optB88-vdW//rev-vdW-DF2 run on reaction Rh(acac)(cod)* → Rh(cyclo[CH2CH2CHCHCH2CHCHCH])(acac)* + H* on Rh(111) precovered with 5.7 NH per nm², 1.57 nm² cell, acac: acetylacetonate, cod: 1,5-cyclooctadiene (remark: the same calculation in rev-vdW-DF2 missed its lab check on clean surfaces' barriers; it binds differently on the clean surface) finished: ΔΔE_TS (covered − clean, each vs. gas phase) = 2.20 eV
rev-vdW-DF2 run on reaction Ru(chd)(CO)3* → Ru(cyclo[CH2CHCHCHCHCH])(CO)3* + H* on Ru(0001) precovered with 10.1 O per nm², 1.59 nm² cell, chd: 1,3-cyclohexadiene (remark: this method missed its lab check on clean surfaces' barriers; the clean surface's cell may differ in width; it binds differently on the clean surface) finished: ΔΔE_TS (covered − clean, each vs. gas phase) = 2.90 eV
r2SCAN+rVV10//rev-vdW-DF2 run on splitting of Mo(C6H6)(CO)* into Mo(C6H6)* and CO* on the (110) face of molybdenum with preadsorbed oxygen at 8.0 × 10¹⁴ cm⁻², supercell area of 1.12 nm² (remark: the same calculation in rev-vdW-DF2 missed its lab check on clean surfaces' barriers; the barrier may be too high, as the path starts above the reactants' lowest state; the layer rearranges into a higher form than its reference, and a lower one may exist; the clean surface was searched harder than the layer; it binds differently on the clean surface) finished: ΔΔE_TS (covered − clean, each vs. gas phase) = 1.97 eV
RPBE//rev-vdW-DF2 run on the reaction Ni(CO)4* → Ni(CO)3* + CO* on Al/Ni-terminated NiAl(110) precovered with 6.4 CO per nm², 0.94 nm² cell (remark: it binds differently on the clean surface) finished: ΔΔE_TS (covered − clean, each vs. gas phase) = 1.18 eV